Calculated properties

Calculations on C6H16Al2Cl4N2 (P-1) (+1% uniaxial strain along [010]) with HISS yield a computed smallest valence-to-conduction band gap at the same k-point of 7.956 eV.

With GLLB-SC, we obtain for B-niobia a computed smallest valence-to-conduction band gap at the same k-point of 5.073 eV. Experimentally, Nb2O5 (orthorhombic, Pbam) has a band gap of 3.5 eV.

Calculations on Cd₆SSeTe₄ (Cm) with LDA yield a computed smallest valence-to-conduction band gap at the same k-point of 0.627 eV.

Calculations on SrZnC₂O₆ (R-3) with LDA yield a computed smallest valence-to-conduction band gap at the same k-point of 4.572 eV.